GGA-PBEsol predicts that silver in an interstitial position (Ag_i) in sinoite (Si2N2O) (in the lowest-energy configuration along its migration path) (remark: not checked against measurements) has a relaxation volume ΔV_rel of the +1 charge state, Fermi energy at the valence band edge of -0.9 Å^3 and a charge-state +1 relaxation volume, Fermi level pinned to the conduction band edge of 9.5 Å^3.
GGA-PBEsol predicts that diffusive transport of molybdenum in the bulk of rhodium (remark: the same calculation in r2SCAN missed its lab check) has an activation energy for diffusion (including any defect formation energy) of 4.23 eV.
r²SCAN+rVV10 predicts that the reaction N2H4 → NHNH2* + H* (dissociative adsorption) on bare α-quartz SiO2(0001), closed by siloxane bridges (1.44 nm² cell) (remark: the saddle covers only part of the step; the saddle may be that of another motion) has a zero-point vibrational energy (ZPVE) correction to the barrier from the adsorbed state of -0.09 eV and a ZPE(TS) − ZPE(separated reactants) of 0.01 eV.
LDA predicts that cubic rocksalt (B1) AlN with beryllium and titanium substituting 25% and 25% of the cations, respectively (relaxed lattice parameters and positions (zero stress), one Al24Be12Ti12N48 SQS, no configurational averaging) (remark: the same calculation in r2SCAN+rVV10 missed its lab check) has a relative energy with respect to the wurtzite phase of 110.3 meV per formula unit.
HSE06 on r²SCAN geometries gives the 36 Ga atoms in amorphous GaZnO_x (Ga/Zn = 1/1) (defect-free quenched configuration #7) (remark: such values missed their lab check; a learned potential made the glass) an overall mean magnitude of the ⁷¹Ga NMR quadrupolar coupling C_Q of 17.2 MHz, a mean absolute ⁷¹Ga C_Q of the 31 GaO4 sites of 17.2 MHz and a mean absolute ⁷¹Ga C_Q of the 4 GaO5 sites of 18.1 MHz.
r²SCAN ΔSCF on r²SCAN+rVV10 geometries gives a C atom (bonded to 2 H, O and C; C-O 1.47 Å, C-C 1.50 Å; one of 3 alike) of intact adsorbed Si(OEt)4 on fluorinated monoclinic HfO2(-111) surface (18.3 F/nm²) (0.76 nm⁻² coverage) (remark: its lab check passed, but had no case like this; the surface is metastable, as it has a lower form; a bond of the surface opens) a binding energy E_b of the carbon 1s level with respect to the vacuum level of the surface without adsorbates (calibrated to one measured line) of 293.49 eV.
r²SCAN ΔSCF on r²SCAN+rVV10 geometries predicts that a C atom (in CH3O; bonded to 3 H and O) of the adsorbed product of the step OH* + MeOH → OMe* + H2O on hydroxylated β-Ga2O3(010), with 5.8 terminal OH and 5.8 bridging OH per nm² (coverage 0.73 per nm²) (remark: its lab check passed, but had no case like this; the product may have lower forms) has a binding energy E_b of the carbon 1s level with respect to the vacuum level of the surface without adsorbates (calibrated to one measured line) of 290.92 eV.
harmonic transition-state theory on r²SCAN+rVV10//rev-vdW-DF2 gives the reaction NiCp(NO)* → Ni(cyclo[CCHCHCHCH])(NO)* + H* on Al/Ni-terminated NiAl(110) precovered with 4.3 C2H5 per nm² (surface cell area 0.94 nm²) (remark: the same calculation in rev-vdW-DF2 missed its lab check on clean surfaces' barriers; the barrier may be too high, as the path starts above the reactants' lowest state; the layer rearranges into a higher form than its reference, and a lower one may exist; may be too fast, as any rise to the separated fragments isn't counted) a common logarithm of the reaction probability per surface collision from the gas phase at 300 °C, layer blocking not included of 0.0.
r²SCAN gives brittle cleavage parallel to the (0001) crystallographic plane of TaSi2 [P6_222] (C40 phase, cleavage at an interlayer spacing of 2.19 Å, mixed Ta/Si termination on both faces) an unrelaxed separation energy at an opening displacement of 0.15 Å of 0.183 J/m2, an unrelaxed separation energy at an opening displacement of 0.3 Å of 0.615 J/m2, an unrelaxed separation energy at an opening displacement of 0.45 Å of 1.169 J/m2, an unrelaxed separation energy at an opening displacement of 0.54 Å of 1.522 J/m2, an unrelaxed separation energy at an opening displacement of 0.6 Å of 1.758 J/m2 and an unrelaxed separation energy at an opening displacement of 0.8 Å of 2.518 J/m2.
r²SCAN on HSE06 geometries gives C on Si's site next to C on Si's site in 4H-SiC [P63mc] (4H polytype, charge +1, spin 1/2, on the quasi-cubic site of Si and the quasi-cubic site of Si, about C1 symmetry, nucleus: C with 1 C at 1.56 Å and 2 Si at 1.90 to 1.91 Å, with the most spin) (remark: in a test radical the isotropic part was over 25% off the all-electron value) an isotropic HFCC for ¹³C of 152 MHz and a ¹³C anisotropic hyperfine parameter b (A∥ = a + 2b) of 64.1 MHz.
r²SCAN+rVV10 predicts that the etch step (*Si)2SiBr2 + Br2(g) → (*Si)SiBr3 + *SiBr (Br2 breaking the Si-Si back bond; once the site has reacted with 1 HBr) on H-terminated Si(100)-(2×1) (one H per dimer atom) (1.18 nm² surface cell) has a change in zero-point energy upon adsorption, before reaction of 0.01 eV and a ZPE correction to ΔE_rxn (product relative to separated reactants) of 0.02 eV.
PBEsol on HSE06 geometries gives the complex formed by silicon substituting for aluminum and titanium substituting for aluminum (Si_Al–Ti_Al) in wurtzite AlN (charge 0, spin 1, about C1 symmetry, nucleus: Ti with 4 N at 2.06 to 2.18 Å, part of the defect and with the most spin) a Voronoi spin population of the atom of 1.426 electrons.
PBEsol on HSE06 geometries gives interstitial Ir in wurtzite GaN [P63mc] (charge 0, spin 1/2, about Cs symmetry, nucleus: Ga with 2 N at 1.85 to 1.88 Å and 1 Ir at 2.21 Å, 2.21 Å from the atom with the most spin) a ⁶⁹Ga quadrupole coupling constant of 117 MHz and a Voronoi spin population of the atom of -0.004 electrons.
GGA-PBEsol gives wurtzite GaN co-doped with Ca (16.7% of cation sites) and Si (16.7% of cation sites) ((0001) film, 0% epitaxial strain, one Ga32Ca8Si8N48 SQS supercell) (remark: the same calculation in r2SCAN+rVV10 missed its lab check) an ε_xx^∞ (x ⊥ c) of 5.82 and a high-frequency relative permittivity ε_∞ along c of 5.93.
DD-PBE0 on r²SCAN+rVV10 geometries predicts that perovskite BaZrO3 with 1 Bi for Ba and 1 K for Ba in 8 formula units (lowest arrangement found, stress-free, space group Pm) (remark: not checked against measurements) has a calculated energy gap of 5.11 eV.
r²SCAN+rVV10 predicts that a single Al adatom on W(110) under 3% of biaxial compression has a d_min(adatom–W) at the lowest-energy adsorption site of 2.55 Å, an adsorption height at the most stable site, measured from the clean surface's topmost atom of 1.99 Å, a Bader partial charge at the energetically preferred site of 0.90 e and a magnitude of the Hirshfeld atomic spin population N↑ − N↓ of the adatom at the minimum-energy site of 0.00 Bohr magnetons.